First-principles data

r2SCAN+rVV10 gives the band of the rock of CH2 bonded to two C (the highest in wavenumber of 5 such; one mode per cell) at the reacting site after the step O-H* + Ir(EtCp)(cod) → O-Ir(cod)* + EtCpH (cod = 1,5-cyclooctadiene) on α-cristobalite SiO2(101) surface with 4.9 single silanol groups per nm² (1.6 nm² cell) (remark: the product may have lower forms) a share of the named motion in the band of 35 %.
HSE06 ΔSCF on r2SCAN+rVV10 geometries predicts that a Cl atom (bonded to Cl, and to Hf of the surface) of intact adsorbed Cl2 on bare monoclinic HfO2(001) (coverage 0.95 per nm²) (remark: not checked against measurements; the surface is metastable, as it has a lower form; partly dissociated, with a bond stretched by over 18%; at best metastable, as a reacted form is lower; a bond of the surface opens) has a core-level Cl 2p3/2 binding-energy shift (relative to Cl bonded to Cl in gaseous Cl2) of -3.70 eV.